tetragonal cesium nickel bromide (Cs₂NiBr₅) (#107) was studied in HISS, where its maximum local spin moment equals 1.273 μB.